DFT results

PBEsol run on Ba2TiHfO6 in Fm-3m finished: low-frequency dielectric constant = 70.6; vs observed: BaHf0.5Ti0.5O3 (alloy, amorphous): static permittivity = 18 (film, at 100 kHz, as deposited at 400 C, approximate, capacitance-voltage)